Formula; Symmetry; System; Theory; Remark; Isotropic hyperfine parameter a for ¹⁷O [MHz]; ¹⁷O anisotropic HFCC A_aniso (A∥ = A_iso + 2A_aniso) [MHz]; ¹⁷O C_Q [MHz]; Voronoi spin population of the atom [electrons]
monoclinic HfO2; #14; Zr substituting for Hf adjacent to Sc substituting for Hf, charge +1, spin 1, about C1 symmetry, nucleus: O with 1 Zr at 2.04 Å, 1 Hf at 2.07 Å and 1 Sc at 2.16 Å, 2.56 Å from the atom with the most spin; DD-PBE0 on HSE06 geometries; -; -6.49; -7.40; -1.60; 0.088
baddeleyite (ZrO2); -; Bi substituting for Zr, charge 0, spin 1/2, about C1 symmetry, nucleus: O with 3 Zr at 2.13 to 2.26 Å and 1 Bi at 2.35 Å, 2.35 Å from the atom with the most spin; PBEsol on HSE06 geometries; this charge is never the stable one; -20.1; -8.82; -2.03; 0.060
α-Al2O3; -; O self-interstitial adjacent to Y substituting for Al, charge +1, spin 1/2, about C1 symmetry, nucleus: O with 4 Al at 1.86 to 2.03 Å, 2.33 Å from the atom with the most spin; PBEsol on HSE06 geometries; -; -16.9; -20.1; 1.30; 0.123